Calculated properties

formula & case & theory & remark & result \\
\hline
reaction of [Ce(H2O)8]³⁺ with C5H7O2⁻ in water to give [Ce(C5H7O2)(H2O)7]²⁺ and H2O & ligand, in any protonation state: acetylacetonate & ωB97M-V/SMD//B3LYP-D4 with no outer waters & this method missed its lab check; the method's mean absolute error on like measurements is 8.1 log units & log stability constant (log₁₀ K) at 25 °C 14.3; standard Gibbs free energy change for the reaction at 25 °C -81.7 kJ/mol \\
formation of [Ga(CH4N2S)(H2O)5]³⁺ from [Ga(H2O)6]³⁺ and CH4N2S in water with loss of H2O & ligand, in any protonation state: thiourea & r²SCAN-D4/SMD//B3LYP-D4 with 12 explicit outer waters & the same calculation in ωB97M-V/SMD missed its lab check; the method's mean absolute error on like measurements is 1.9 log units; a structure keeps a stray imaginary mode & log stability constant (log₁₀ K) at 25 °C -3.4 \\
aqueous ligand substitution [AuI(H2O)] + I⁻ → [AuI2]⁻ + H2O & - & DLPNO-CCSD(T)/CBS//B3LYP-D4 plus ωB97M-V/SMD solvation with no outer waters & the same calculation in ωB97M-V/SMD missed its lab check; the method's mean absolute error on like measurements is 9.5 log units & log stability constant (log₁₀ K) at 25 °C 15.4 \\
the aqueous equilibrium [Ni(H2O)6]²⁺ + C5HF6O2⁻ ⇌ [Ni(C5HF6O2)(H2O)4]⁺ + 2 H2O & ligand, in any protonation state: hexafluoroacetylacetonate & LC-ωPBE-D3(BJ)/SMD//B3LYP-D4 with no outer waters & the same calculation in ωB97M-V/SMD missed its lab check; the method's mean absolute error on like measurements is 8.8 log units & log stability constant (log₁₀ K) at 25 °C 8.8 \\
the aqueous equilibrium [Mn(H2O)6]²⁺ + C2H8N2 ⇌ [Mn(C2H8N2)(H2O)4]²⁺ + 2 H2O & ligand, in any protonation state: ethylenediamine & ωB97M-V/SMD//B3LYP-D4 with 12 explicit outer waters & this method missed its lab check; the method's mean absolute error on like measurements is 1.8 log units; a structure keeps a stray imaginary mode & log stability constant (log₁₀ K) at 25 °C 6.8; standard Gibbs free energy change for the reaction at 25 °C -39.0 kJ/mol \\
aqueous complexation reaction [Fe(H2O)6]³⁺ + C5HF6O2⁻ = [Fe(C5HF6O2)(H2O)4]²⁺ + 2 H2O & ligand, in any protonation state: hexafluoroacetylacetonate & PBE0-D3(BJ)/SMD//B3LYP-D4 with 12 explicit outer waters & the same calculation in ωB97M-V/SMD missed its lab check; the method's mean absolute error on like measurements is 2.2 log units & log stability constant (log₁₀ K) at 25 °C 6.0 \\
displacement of 3 H2O from [Ni(H2O)6]²⁺(aq) by C4H5NO4²⁻(aq) to form [Ni(C4H5NO4)(H2O)3](aq) & ligand, in any protonation state: iminodiacetate & PBE0-D3(BJ)/SMD//B3LYP-D4 with 12 explicit outer waters & the same calculation in ωB97M-V/SMD missed its lab check; the method's mean absolute error on like measurements is 2.2 log units; a structure keeps a stray imaginary mode & log stability constant (log₁₀ K) at 25 °C 14.7 \\
the aqueous equilibrium [Cd(H2O)7]²⁺ + C2H2N3⁻ ⇌ [Cd(C2H2N3)(H2O)5]⁺ + 2 H2O & ligand, in any protonation state: 1,2,4-triazole & r²SCAN-D4/SMD//B3LYP-D4 with no outer waters & the same calculation in ωB97M-V/SMD missed its lab check; the method's mean absolute error on like measurements is 8.8 log units & log stability constant (log₁₀ K) at 25 °C 9.5 \\
binding of F⁻ to [FeF5(H2O)]²⁻ in water to give [FeF6]³⁻ and H2O & - & ωB97M-V/SMD//B3LYP-D4 with 12 explicit outer waters & this method missed its lab check; the method's mean absolute error on like measurements is 1.8 log units & log stability constant (log₁₀ K) at 25 °C -1.7; standard Gibbs free energy change for the reaction at 25 °C 9.7 kJ/mol \\
aqueous-phase complex formation step [AlF2(H2O)4]⁺ + F⁻ ⇄ [AlF3(H2O)3] + H2O & - & ωB97M-V/SMD//B3LYP-D4 with no outer waters & this method missed its lab check; the method's mean absolute error on like measurements is 8.1 log units & log stability constant (log₁₀ K) at 25 °C 19.4; standard Gibbs free energy change for the reaction at 25 °C -111.0 kJ/mol \\
formation of [In(NH2OH)3(H2O)3]³⁺ from [In(NH2OH)2(H2O)4]³⁺ and NH2OH in water with loss of H2O & ligand, in any protonation state: hydroxylamine & PBE0-D3(BJ)/SMD//B3LYP-D4 with 12 explicit outer waters & the same calculation in ωB97M-V/SMD missed its lab check; the method's mean absolute error on like measurements is 2.2 log units & log stability constant (log₁₀ K) at 25 °C 1.6 \\
[Ni(H2O)6]²⁺ + C7H6N2 ⇌ [Ni(C7H6N2)(H2O)5]²⁺ + H2O in water & ligand, in any protonation state: benzimidazole & PBE0-D3(BJ)/SMD//B3LYP-D4 with no outer waters & the same calculation in ωB97M-V/SMD missed its lab check; the method's mean absolute error on like measurements is 8.8 log units & log stability constant (log₁₀ K) at 25 °C 4.3 \\
[Cu(H2O)6]²⁺ + C2H4NO2⁻ = [Cu(C2H4NO2)(H2O)4]⁺ + 2 H2O (aqueous) & ligand, in any protonation state: glycinate & r²SCAN-D4/SMD//B3LYP-D4 with 12 explicit outer waters & the same calculation in ωB97M-V/SMD missed its lab check; the method's mean absolute error on like measurements is 1.9 log units & log stability constant (log₁₀ K) at 25 °C 11.5 \\
the aqueous equilibrium [Ga(H2O)6]³⁺ + C3H6NO2⁻ ⇌ [Ga(C3H7NO2)(OH)(H2O)4]²⁺ + H2O & ligand, in any protonation state: β-alaninate & r²SCAN-D4/SMD//B3LYP-D4 with 12 explicit outer waters & the same calculation in ωB97M-V/SMD missed its lab check; the method's mean absolute error on like measurements is 1.9 log units & log stability constant (log₁₀ K) at 25 °C 7.5 \\
binding of F⁻ to [AlF5(H2O)]²⁻ in water to give [AlF6]³⁻ and H2O & - & LC-ωPBE-D3(BJ)/SMD//B3LYP-D4 with no outer waters & the same calculation in ωB97M-V/SMD missed its lab check; the method's mean absolute error on like measurements is 8.8 log units & log stability constant (log₁₀ K) at 25 °C 4.9 \\
the aqueous equilibrium [FeF(H2O)5]²⁺ + F⁻ ⇌ [FeF2(H2O)4]⁺ + H2O & - & ωB97M-V/C-PCM//B3LYP-D4 with no outer waters & the same calculation in ωB97M-V/SMD missed its lab check & log stability constant (log₁₀ K) at 25 °C 26.8 \\
[Pd(H2O)4]²⁺ + C6H5N3 ⇌ [Pd(C6H5N3)(H2O)3]²⁺ + H2O in water & ligand, in any protonation state: benzotriazole & DLPNO-CCSD(T)/CBS//B3LYP-D4 plus ωB97M-V/SMD solvation with no outer waters & the same calculation in ωB97M-V/SMD missed its lab check; the method's mean absolute error on like measurements is 9.5 log units & log stability constant (log₁₀ K) at 25 °C 9.5 \\
conversion of aqueous [Pd(H2O)4]²⁺ to [Pd(CH3N5)(OH)(H2O)2]⁺ by uptake of CH2N5⁻ and loss of H2O & ligand, in any protonation state: 5-aminotetrazolate & ωB97M-V/C-PCM//B3LYP-D4 with no outer waters & the same calculation in ωB97M-V/SMD missed its lab check & log stability constant (log₁₀ K) at 25 °C 25.0 \\
aqueous complexation reaction [In(H2O)6]³⁺ + C4H2O4²⁻ = [In(C4H3O4)(OH)(H2O)4]⁺ + H2O & ligand, in any protonation state: maleate & ωB97M-V/SMD//B3LYP-D4 with no outer waters & this method missed its lab check; the method's mean absolute error on like measurements is 8.1 log units & log stability constant (log₁₀ K) at 25 °C 17.0; standard Gibbs free energy change for the reaction at 25 °C -97.1 kJ/mol \\
the aqueous equilibrium [Cu(H2O)6]²⁺ + Br⁻ ⇌ [CuBr(H2O)4]⁺ + 2 H2O & - & ωB97M-V/SMD//B3LYP-D4 with 12 explicit outer waters & this method missed its lab check; the method's mean absolute error on like measurements is 1.8 log units & log stability constant (log₁₀ K) at 25 °C 1.2; standard Gibbs free energy change for the reaction at 25 °C -7.0 kJ/mol \\
the aqueous equilibrium [Sc(H2O)7]³⁺ + NH2OH ⇌ [Sc(NH2OH)(H2O)6]³⁺ + H2O & ligand, in any protonation state: hydroxylamine & PBE0-D3(BJ)/SMD//B3LYP-D4 with 12 explicit outer waters & the same calculation in ωB97M-V/SMD missed its lab check; the method's mean absolute error on like measurements is 2.2 log units; a structure keeps a stray imaginary mode & log stability constant (log₁₀ K) at 25 °C 6.7 \\
displacement of 3 H2O from [Hg(H2O)6]²⁺(aq) by C3H2O4²⁻(aq) to form [Hg(C3H3O4)(OH)(H2O)2](aq) & ligand, in any protonation state: malonate & PBE0-D3(BJ)/SMD//B3LYP-D4 with no outer waters & the same calculation in ωB97M-V/SMD missed its lab check; the method's mean absolute error on like measurements is 8.8 log units & log stability constant (log₁₀ K) at 25 °C 19.2 \\
aqueous equilibrium [Fe(H2O)6]³⁺ + C6H5O7³⁻ ⇌ [Fe(C6H5O7)(H2O)3] + 3 H2O & ligand, in any protonation state: citrate & ωB97M-V/C-PCM//B3LYP-D4 with no outer waters & the same calculation in ωB97M-V/SMD missed its lab check & log stability constant (log₁₀ K) at 25 °C 59.2 \\
the aqueous equilibrium [Zn(H2O)6]²⁺ + C8H4O4²⁻ ⇌ [Zn(C8H4O4)(H2O)5] + H2O & ligand, in any protonation state: phthalate & PBE0-D3(BJ)/SMD//B3LYP-D4 with no outer waters & the same calculation in ωB97M-V/SMD missed its lab check; the method's mean absolute error on like measurements is 8.8 log units & log stability constant (log₁₀ K) at 25 °C 11.6 \\
the aqueous equilibrium [Co(HO2)(H2O)5]⁺ + HO2⁻ ⇌ [Co(HO2)2(H2O)3] + 2 H2O & ligand, in any protonation state: peroxide & PBE0-D3(BJ)/SMD//B3LYP-D4 with no outer waters & the same calculation in ωB97M-V/SMD missed its lab check; the method's mean absolute error on like measurements is 8.8 log units & log stability constant (log₁₀ K) at 25 °C 11.5 \\
complexation equilibrium [PdCl3(H2O)]⁻(aq) + Cl⁻(aq) ⇌ [PdCl4]²⁻(aq) + H2O & - & ωB97M-V/SMD//B3LYP-D4 with 12 explicit outer waters plus a DLPNO-CCSD(T) correction found without them & the same calculation in ωB97M-V/SMD missed its lab check; the method's mean absolute error on like measurements is 2.3 log units & log stability constant (log₁₀ K) at 25 °C -2.9 \\
the aqueous equilibrium [ScF4(H2O)2]⁻ + F⁻ ⇌ [ScF5(H2O)]²⁻ + H2O & - & ωB97M-V/C-PCM//B3LYP-D4 with no outer waters & the same calculation in ωB97M-V/SMD missed its lab check & log stability constant (log₁₀ K) at 25 °C 10.1 \\
reaction of [Co(H2O)6]³⁺ with C3H3N2⁻ in water to give [Co(C3H4N2)(OH)(H2O)4]²⁺ and H2O & ligand, in any protonation state: pyrazole & DLPNO-CCSD(T)/CBS//B3LYP-D4 plus ωB97M-V/SMD solvation with no outer waters & the same calculation in ωB97M-V/SMD missed its lab check; the method's mean absolute error on like measurements is 9.5 log units & log stability constant (log₁₀ K) at 25 °C 35.1 \\
[Mn(NH3)(H2O)5]²⁺ + NH3 ⇌ [Mn(NH3)2(H2O)4]²⁺ + H2O in water & - & ωB97M-V/SMD//B3LYP-D4 with 12 explicit outer waters & this method missed its lab check; the method's mean absolute error on like measurements is 1.8 log units & log stability constant (log₁₀ K) at 25 °C 1.6; standard Gibbs free energy change for the reaction at 25 °C -9.1 kJ/mol \\
aqueous-phase ligand exchange [Zn(H2O)6]²⁺ + S2O3²⁻ → [Zn(S2O3)(H2O)5] + H2O & ligand, in any protonation state: thiosulfate & PBE0-D3(BJ)/SMD//B3LYP-D4 with 12 explicit outer waters & the same calculation in ωB97M-V/SMD missed its lab check; the method's mean absolute error on like measurements is 2.2 log units & log stability constant (log₁₀ K) at 25 °C 5.2 \\
[Mn(H2O)6]²⁺ + C5H7O2⁻ = [Mn(C5H7O2)(H2O)4]⁺ + 2 H2O (aqueous) & ligand, in any protonation state: acetylacetonate & ωB97M-V/SMD//B3LYP-D4 with no outer waters & this method missed its lab check; the method's mean absolute error on like measurements is 8.1 log units & log stability constant (log₁₀ K) at 25 °C 13.4; standard Gibbs free energy change for the reaction at 25 °C -76.7 kJ/mol \\
displacement of 3 H2O from [Co(H2O)6]²⁺(aq) by C4H4O5²⁻(aq) to form [Co(C4H4O5)(H2O)3](aq) & ligand, in any protonation state: L-malate & ωB97M-V/SMD//B3LYP-D4 with 12 explicit outer waters & this method missed its lab check; the method's mean absolute error on like measurements is 1.8 log units & log stability constant (log₁₀ K) at 25 °C 6.7; standard Gibbs free energy change for the reaction at 25 °C -38.4 kJ/mol \\